When Fe3CoPdNi3 (space group #25) is calculated with DFT (PBEsol), the density of states within about 0.4 eV of the Fermi level is 0.914 states/eV per atom, the spin polarisation near the Fermi level is -45.37 % and the largest spin moment on one atom is 2.852 μB.

When BiAs3Se6 (space group #11) is calculated with DFT (PBEsol), the volume is 24.7 Å³ per atom.

We ran BEEF-vdW on As substituting for Si in La2Ni2GeSi (space group P4mm) (1 in 4) and found that its density of states within about 0.4 eV of the Fermi level is 0.892 states/eV per atom.

We ran DFT (r2SCAN) on Sc substituting for V in Li3VOF5 (space group P1) (1 in 4) and found that its net spin moment of the cell is 2 μB and its largest spin moment on one atom is 0.610 μB.

When Sc6S2Se (space group #12) is calculated with DFT (r2SCAN), the mean distance from S to its 9 nearest neighbours is 2.843 Å.

When W2Mo8AlNi (space group #2) is calculated with hybrid DFT (HSE06), the energy of formation is 0.08 eV per atom.

We ran WC on the (110) surface of Au5Zn4Al (space group P4/mmm) (6.7 Å film) (remark: doubtful) and found that its density of states within about 0.2 eV of the Fermi level is 0.293 states/eV per atom.

We ran PBEsol+DMFT on CaMn2SnO6 (space group #146) and found that its largest lasting moment of a d shell in the paramagnet is 4.806 μB and its largest instantaneous moment of a d shell is 4.826 μB.

When Na substituting for Mg in MgPdF6 (space group R-3) (1 in 4) is calculated with DFT (r2SCAN), the lattice constant a is 4.981 Å, the lattice constant c is 13.71 Å, the mean distance from the doped site to its 6 nearest neighbours is 2.177 Å and the change in volume per atom is 2.393 %.

When PdNiGe2 (space group #11) is calculated with DFT (r2SCAN), the density of states within about 0.4 eV of the Fermi level is 0.317 states/eV per atom.

When a PbSn2Te3(100) slab (space group #71) (film 4.5 angstroms in thickness) is calculated with hybrid DFT (HSE06), the calculated band gap is 1.26 eV.

When neutral interstitial indium in InGa3Al2P6 (space group #5) (36-site supercell, all Δμ = 0 relative to the elemental phases) is calculated with DFT (PBEsol), the defect formation energy is 3.68 eV.

When lead substituting for silver in NaAgIn2Te4 (space group #82) (substituted fraction x = 1/4) is calculated with r2SCAN+rVV10+SOC (remark: doubtful: it includes the strain energy of another functional's geometry), the substitution energy is 0.98 eV.

When a neutral iron antisite on the manganese site (site 2 of 2) in Mn3FeNi12 (space group #65) (32-site supercell, all Δμ = 0 relative to the elemental phases) is calculated with DFT (PBEsol), the defect formation energy is -0.03 eV.

When a neutral S vacancy in Sc2CS (space group R-3m) (28-atom cell) is calculated with v2-sregTM, the density of states within about 0.4 eV of the Fermi level is 0.209 states/eV per atom.

When ordered Hf0.5Zr0.5SeTe (space group #6) is calculated with DFT (r2SCAN), the density of states within about 0.4 eV of the Fermi level is 0.157 states/eV per atom.

We ran MS-B86bl on ZrNb3CN3 (space group #156) and found that its density of states within about 0.4 eV of the Fermi level is 0.371 states/eV per atom.

When an In5NP3As(11-20) slab (space group #160) (film 4.1 angstroms in thickness) is calculated with DFT (r2SCAN), the ionization potential is 5.61 eV.

When YInGeS4 (space group #4) is calculated with hybrid DFT (HSE06), the lattice constant a is 6.511 Å, the lattice constant b is 6.698 Å and the lattice constant c is 8.710 Å.

When an AgAuSn(110) slab (space group #216) (film 11.3 angstroms in thickness) is calculated with hybrid DFT (HSE06) (remark: doubtful: it includes the strain energy of another functional's geometry), the surface energy is 0.73 J/m².

We ran DFT-LDA on a neutral titanium antisite on the aluminum site in TiGaAl (space group #141) (24-site supercell, all Δμ = 0 relative to the elemental phases) (remark: doubtful: it includes the strain energy of another functional's geometry) and found that its defect formation energy is 0.64 eV.

We ran DFT (PBEsol) on the (100) surface of Ag8Sn3 (space group C2/m) (4.5 Å film) and found that its surface energy is 0.97 J/m².

We ran RPA@r2SCAN on NbV5C4 (space group P4/m) and found that its energy of mixing from Nb3C2 and V3C2 in the P4/mbm structure is 93.73 meV/atom.

We ran DFT (PBEsol) on a thin (010)-oriented layer of VMo3 (thickness ≈ 9 Å, indexed as {110} in the underlying cubic cell) and found that its lattice constant a is 3.089 Å, its lattice constant b is 8.727 Å, its mean distance to the nearest neighbour is 2.601 Å and its height between the outermost atoms is 6.424 Å.

We ran DFT (PBEsol) on Ni substituting for Cr in WCrMn4 (space group F-43m) (1 in 4) and found that its lattice constant a is 6.499 Å, its mean distance from the doped site to its 16 nearest neighbours is 2.712 Å and its change in volume per atom is -0.269 %.

We ran DFT (r2SCAN) on the (110) surface of Mg2YAg (space group F-43m) (9.9 Å film) and found that its work function is 3.45 eV.

We ran DFT (r2SCAN) on Fe substituting for Hf (13-fold site) in Hf3Te2 (space group I4/mmm) (1 in 15) (remark: doubtful: it includes the strain energy of another functional's geometry) and found that its substitution energy is 1.80 eV.

We ran r2SCAN+D4 on BaCdOPo (space group #186) and found that its mean electron mass is 0.13 electron masses.

We ran DFT (PBEsol) on zirconium substituting for hafnium (site 2 of 4) in ordered Hf0.875Ti0.125C (space group #166) (substituted fraction x = 1/21) and found that its density of states within about 0.4 eV of the Fermi level is 0.154 states/eV per atom.

We ran HISS+SOC on a BaAuSbSe3(010) slab (space group #11) (film 4.1 angstroms in thickness) (remark: doubtful: this k-mesh is coarse for a metal) and found that its electron affinity is 4.25 eV.

We ran MACE-MPA-0 (machine-learned potential) on Lu6IrTe2 (space group #189) and found that its volume is 25.6 Å³ per atom.

We ran hybrid DFT (HSE06) on the (101) surface of NiAlNO (space group P4/nmm) (12.5 Å film) and found that its density of states within about 0.2 eV of the Fermi level is 0.095 states/eV per atom.